According to DFT-r2SCAN, Sr2GaAlSi2 [Pmm2] has an E_f of -0.51 eV atom⁻¹. According to r²SCAN+rVV10, lithium gallium hydride [P-43m] has an E_f of -0.10 eV atom⁻¹. According to r²SCAN+rVV10, TlPbOF [Pmn21] has an E_f of -1.55 eV atom⁻¹. According to DFT-PBEsol, lithium orthoniobate [Pmn21] has an E_f of -2.45 eV atom⁻¹. At the DFT-r2SCAN level, Sr3ReN4 [Fmm2] shows an E_f of -0.83 eV atom⁻¹. At the DFT-r2SCAN level, sodium gallate [R-3m] shows an E_f of -2.04 eV atom⁻¹. At the r²SCAN+rVV10 level, CsRbBr5Cl [P21/m] (NM calculation) shows an E_f of -1.15 eV atom⁻¹. According to r²SCAN+rVV10, V4SiSb2 [I4/mcm] has an E_f of -0.41 eV atom⁻¹. According to DFT-HSE06, silver(II) oxide [P42/mmc] has an E_f of 0.19 eV atom⁻¹. As measured, AgO (P21/c) has a formation enthalpy of -0.063 eV/atom (single crystal, 298 K). According to r²SCAN+rVV10, rock-salt RbH [Fm-3m] has an E_f of -0.28 eV atom⁻¹. In experiments on it, the formation enthalpy is -13 kcal/mol (rock-salt). According to r²SCAN+rVV10, NiHfS2 [P-3m1] has an E_f of -1.26 eV atom⁻¹. At the rev-vdW-DF2 level, CsInCl3 [Fm-3m] shows an E_f of -1.63 eV atom⁻¹. According to DFT-r2SCAN, LaIrBeH2 [P63/mmc] has an E_f of -0.59 eV atom⁻¹. At the r²SCAN+rVV10 level, MoTeO5 [P21] (NM calculation) shows an E_f of -1.66 eV atom⁻¹. At the rev-vdW-DF2 level, LaGaOI2 [P4/nmm] shows an E_f of -1.86 eV atom⁻¹. According to r²SCAN+D4, As2Te2S [R-3m] has an E_f of -0.03 eV atom⁻¹. At the DFT-r2SCAN level, Ca2AuSb [Fm-3m] shows an E_f of -1.03 eV atom⁻¹. At the r²SCAN+rVV10 level, Ba2Au [R-3m] shows an E_f of -0.51 eV atom⁻¹. According to r²SCAN+rVV10, KNbO2F2 [P21/m] has an E_f of -3.12 eV atom⁻¹. According to DFT-r2SCAN, Cs2SiP2 [Ibam] has an E_f of -0.62 eV atom⁻¹. According to HSE06+D3, TiSCl [Pmmn] has an E_f of -1.71 eV atom⁻¹. At the DFT-r2SCAN level, Li2CaCd [Fm-3m] shows an E_f of -0.15 eV atom⁻¹. At the DFT-r2SCAN level, SrRe2P2 [I4/mmm] shows an E_f of -0.57 eV atom⁻¹. At the DFT-r2SCAN level, NaZrMnH6 [P4/nmm] shows an E_f of -0.39 eV atom⁻¹.